DFT results

compound & symmetry & system & functional & energy of formation [eV] \\
\hline
B1 Li5 O8 Si2 & Pc & neutral point defect V_Si, μ_Si at the Si-rich limit & DFT (r2SCAN) & 12.2 \\
2H-barium nickelate & - & neutral point defect V_O, μ_O at the O-rich limit & DFT (r2SCAN) & 2.2 \\
Al2 Ge2 Mg1 Se6 & I-42m & neutral point defect V_Ge, μ_Ge at the Ge-rich limit & r2SCAN+rVV10 & 2.2 \\
Al2TeO6 & P42/mnm & neutral O vacancy, O-rich & DFT (r2SCAN) & 3.5 \\